First-principles data

MnNi4Ga [Cmcm]
functional: r²SCAN
heat of formation: -0.3 eV per atom

Au4I3Cl [Cmm2]
functional: rev-vdW-DF2
atomic volume: 30 Å³/atom

RbNa2SbS4 [I-42m]
functional: PBE
shear modulus: 8.8 GPa
elastic modulus (E): 23 GPa

(NH4)2(I2)I2 [C2/m]
functional: DD-RSH-CAM with spin-orbit coupling
computed Eg^dir − Eg (DD-RSH-CAM): 0.03 eV

BrF5RbRu [Amm2]
functional: r²SCAN+rVV10
computed energy gap: 1.4 eV

Ti3N [P6322]
functional: PBE
atomic volume: 14 Å³/atom

AuNiO2 [P63/mmc]
functional: r²SCAN
largest atomic magnetic moment: 1.13 μ_B
magnetisation μ0M: 0.26 T
spin polarization ratio at the Fermi energy (absolute value): 96 %
magnetic energy difference ΔE = E_other − EFM (lowest-energy other order): 4 meV per magnetic atom

CuF6MnRb [P-1]
functional: r²SCAN+U
density: 3.88 g/cm3
decomposition energy (negative if stable): 97 meV atom⁻¹